First-principles data

| compound | space group | method | remark | result | expt. |
|---|---|---|---|---|---|
| ZrSnTe | P4/nmm | rev-vdW-DF2 | - | volumetric mass density 7.68 g/cc; energy above the lowest-energy combination of other phases -52 meV per atom; electronic DOS g(EF) 0.24 per eV per atom | density 7.826 g/cm³ (tetragonal, calculated from X-ray cell) |
| MoGaB | Cmcm, orthorhombic | a learned potential, at 300 K with vibrations, on a structure that the potential relaxed and DFT didn't | - | vibrationally corrected equilibrium volume at room temperature (machine learning interatomic potential) 11.68 A^3/atom | - |
| YBiCu₂S₄ | P3m1, trigonal | r2SCAN | without LO-TO splitting | highest-frequency Γ mode without LO–TO splitting 343 cm-1 | - |
| rock-salt GaTe | Fm-3m | r2SCAN+rVV10 | - | computed band gap 0.00 eV | GaTe (layered, C2/m): band gap 1.8 eV (0 K) |
| Mg₂Hg₂In | I4mm, tetragonal | PBE | - | net spin moment 0.00 μB/atom | - |
| Li₂CuP | P6₃/mmc, hexagonal | r2SCAN | - | computed band gap 0.00 eV | - |
| CsSnVO4 | P63mc | r2SCAN+rVV10 | - | computed band gap 3.32 eV | - |
| MnAs₂ | I2₁2₁2₁, orthorhombic | r2SCAN+rVV10 | - | volumetric mass density 5.24 g/cc; energy above the lowest-energy combination of other phases 169 meV per atom; cohesive energy 3.33 eV per atom | - |
| KAs₈ | P3̄m1, trigonal | r2SCAN | - | planar-surface αs 47 %; negative of the ratio of the real to the imaginary part of the permittivity at 633 nm 0.00; reflectance at 633 nm 57 %; T_vis (daylight, 10 nm thick film) 26 %; reflectivity difference ΔR between polarisations at λ = 633 nm 21 points; avg. imaginary dielectric constant from band-to-band transitions (800–2500 nm) 21.8 | - |
| Na5Sb2 | R-3m | r2SCAN | - | net spin moment 0.11 μB/atom | - |
| Rb₄WRe₂O₁₂ | P3̄, trigonal | r2SCAN | - | ΔHf -2.14 eV per atom | - |
| Mg₂P₂Se₆ | R3̄, rhombohedral | HSE06+D3 | - | computed band gap 3.00 eV | - |